[DFT-HSE06] orthorhombic Mn-Ga-Al-In compound Mn2Ga2AlIn [Amm2]: magnetic moment per atom = 1.2 μB/atom
[DFT (LDA)] Y2RuCo, (110) film, about 7 Å thick: magnetic moment per atom = 0.2 μB/atom
[DFT-PBEsol] orthorhombic Co-In compound CoIn2 [Fddd], (100) surface, 6.4 Å thin film: magnetic moment per atom = 0.2 μB/atom
[DFT-PBEsol] tetragonal Fe-Ni-Ga compound FeNi6Ga [P4/mmm]: magnetic moment per atom = 0.7 μB/atom
[r2SCAN+rVV10] orthorhombic tungsten vanadium oxide WVO4 [Pmn21], (100) surface, 5.6 Å thin film: magnetic moment per atom = 0.3 μB/atom
[DFT-PBEsol] rhombohedral lanthanum iron silicide LaFeSi2 [R-3m], (11-20) surface, 7.8 Å thin film (remark: doubtful): magnetic moment per atom = 0.2 μB/atom
[DFT-HSE06] orthorhombic Mg-Mn-Zn compound MgMnZn6 [Amm2], (010) surface, 12.4 Å thin film: magnetic moment per atom = 0.5 μB/atom
[HSE12s] tetragonal plutonium copper silicide PuCu2Si2 [I4/mmm] (remark: not the ground state): magnetic moment per atom = 1.0 μB/atom